Calculations on the gas-phase dissociation Ga(OAc)2 → Ga(OAc) + OAc with B2GP-PLYP-D3(BJ)//ωB97X-D3(BJ) (remark: not checked against measurements) yield a bond dissociation energy at 0 K of 2.34 eV. Calculations on the reaction VH(g) → V(g) + H(g) with r2SCAN-D4//ωB97X-D3(BJ) (remark: not checked against measurements; a ground state's spin is unsure) yield a bond dissociation energy at 0 K of 3.06 eV. Calculations on gas-phase AsHI fragmenting into AsI and atomic hydrogen with PBE0-D3(BJ)//ωB97X-D3(BJ) (remark: not checked against measurements) yield a bond dissociation energy at 0 K of 2.68 eV. Calculations on gas-phase ReF3 fragmenting into ReF2 and atomic fluorine with CCSD(T)//ωB97X-D3(BJ) (remark: not checked against measurements) yield a bond dissociation energy at 0 K of 4.49 eV. Calculations on the gas-phase dissociation GeH3(OH) → GeH2(OH) + H with CCSD(T)//ωB97X-D3(BJ) (remark: not checked against measurements) yield a bond dissociation energy at 0 K of 3.56 eV. With ωB97M-V//ωB97X-D3(BJ), we obtain for the gas-phase dissociation LaMeCl2 → LaCl2 + CH3 (remark: not checked against measurements) a bond dissociation energy at 0 K of 2.87 eV. Calculations on the gas-phase dissociation EtCpH → C5H5 (SMILES [C]1=CC=CC1) + C2H5 (parent molecule: 1-ethylcyclopentadiene) with PBE0-D3(BJ)//ωB97X-D3(BJ) (remark: not checked against measurements) yield a bond dissociation energy at 0 K of 4.43 eV. With ωB97M-V//ωB97X-D3(BJ), we obtain for the gas-phase dissociation InH2(AsH3) → InH2 + AsH3 (remark: not checked against measurements) a bond dissociation energy at 0 K of 0.23 eV. With CCSD(T)//ωB97X-D3(BJ), we obtain for gas-phase PF2Br fragmenting into PFBr and atomic fluorine (remark: not checked against measurements) a bond dissociation energy at 0 K of 5.25 eV. Calculations on the gas-phase dissociation BBr3(py) → BBr2(py) + Br (py: pyridine) with r2SCAN-D4//ωB97X-D3(BJ) (remark: not checked against measurements) yield a bond dissociation energy at 0 K of 2.84 eV. With r2SCAN-D4//ωB97X-D3(BJ), we obtain for the gas-phase dissociation 1-C4H8 → CH2CHCH2CH2 + H (parent molecule: 1-butene) (remark: not checked against measurements) a bond dissociation energy at 0 K of 4.08 eV. Calculations on the gas-phase dissociation GeOBr → GeBr + O with ωB97M-V//ωB97X-D3(BJ) (remark: not checked against measurements) yield a bond dissociation energy at 0 K of 3.97 eV. With B2GP-PLYP-D3(BJ)//ωB97X-D3(BJ), we obtain for the gas-phase dissociation SiCl2(NMe2) → SiCl2 + NMe2 (remark: not checked against measurements) a bond dissociation energy at 0 K of 2.34 eV. With r2SCAN-D4//ωB97X-D3(BJ), we obtain for gas-phase CoH2Cl fragmenting into CoH2 and atomic chlorine (remark: not checked against measurements; a ground state's spin is unsure; a species has a lower, rearranged form) a bond dissociation energy at 0 K of 2.86 eV. Calculations on the gas-phase dissociation YHEt2 → YHEt + C2H5 with ωB97M-V//ωB97X-D3(BJ) (remark: not checked against measurements) yield a bond dissociation energy at 0 K of 2.90 eV. With B2GP-PLYP-D3(BJ)//ωB97X-D3(BJ), we obtain for the gas-phase dissociation n-C3F7OCF=CF2 → CF3CFCF2OCFCF2 + F (parent molecule: perfluoro(propyl vinyl ether)) (remark: not checked against measurements) a bond dissociation energy at 0 K of 4.88 eV. Calculations on the gas-phase dissociation C6H5F → Ph + F (parent molecule: fluorobenzene) with PBE0-D3(BJ)//ωB97X-D3(BJ) (remark: not checked against measurements) yield a bond dissociation energy at 0 K of 5.37 eV. With r2SCAN-D4//ωB97X-D3(BJ), we obtain for the gas-phase dissociation AlCl(NMe2) → AlCl + NMe2 (remark: not checked against measurements) a bond dissociation energy at 0 K of 2.02 eV. With PBE0-D3(BJ)//ωB97X-D3(BJ), we obtain for the CH2SiH3 + CH2SiH3 dissociation channel of the isolated (CH2SiH3)2 molecule (parent molecule: 1,4-disilabutane) (remark: not checked against measurements) a bond dissociation energy at 0 K of 3.46 eV. Calculations on gas-phase CFBrI fragmenting into CBrI and atomic fluorine with CCSD(T)//ωB97X-D3(BJ) (remark: not checked against measurements) yield a bond dissociation energy at 0 K of 4.16 eV. With ωB97M-V//ωB97X-D3(BJ), we obtain for the gas-phase dissociation MgH(NEtMe) → Mg(NEtMe) + H (remark: not checked against measurements) a bond dissociation energy at 0 K of 3.11 eV. Calculations on the reaction CdS(g) → Cd(g) + S(g) with B2GP-PLYP-D3(BJ)//ωB97X-D3(BJ) (remark: not checked against measurements) yield a bond dissociation energy at 0 K of 0.99 eV. With B2GP-PLYP-D3(BJ)//ωB97X-D3(BJ), we obtain for gas-phase PbO2 fragmenting into PbO and atomic oxygen (remark: not checked against measurements) a bond dissociation energy at 0 K of 1.55 eV. With CCSD(T)//ωB97X-D3(BJ), we obtain for the reaction SnF(OH)3(g) → SnF(OH)2(g) + OH(g) (remark: not checked against measurements) a bond dissociation energy at 0 K of 3.84 eV. With ωB97M-V//ωB97X-D3(BJ), we obtain for the reaction Mo(C6H6)(CO)(g) → Mo(CO)(g) + C6H6(g) (remark: not checked against measurements) a bond dissociation energy at 0 K of 2.70 eV. Calculations on the gas-phase dissociation TeH(NMe2) → Te(NMe2) + H with PBE0-D3(BJ)//ωB97X-D3(BJ) (remark: not checked against measurements) yield a bond dissociation energy at 0 K of 2.41 eV. With CCSD(T)//ωB97X-D3(BJ), we obtain for gas-phase SiH2FI fragmenting into SiHFI and atomic hydrogen (remark: not checked against measurements) a bond dissociation energy at 0 K of 3.90 eV. With ωB97M-V//ωB97X-D3(BJ), we obtain for the gas-phase dissociation Si(allyl)Me3 → Si(allyl)Me2 + CH3 (remark: not checked against measurements) a bond dissociation energy at 0 K of 3.84 eV. With PBE0-D3(BJ)//ωB97X-D3(BJ), we obtain for gas-phase SnCl3Br fragmenting into SnCl2Br and atomic chlorine (remark: not checked against measurements) a bond dissociation energy at 0 K of 3.45 eV. Calculations on the gas-phase dissociation GeMe(OH)3 → Ge(OH)3 + CH3 with B2GP-PLYP-D3(BJ)//ωB97X-D3(BJ) (remark: not checked against measurements) yield a bond dissociation energy at 0 K of 3.46 eV. With PBE0-D3(BJ)//ωB97X-D3(BJ), we obtain for the gas-phase dissociation ClO2F → ClO2 + F (remark: not checked against measurements) a bond dissociation energy at 0 K of 2.06 eV. Calculations on the gas-phase dissociation SeCl4 → SeCl3 + Cl with ωB97M-V//ωB97X-D3(BJ) (remark: not checked against measurements) yield a bond dissociation energy at 0 K of 1.84 eV.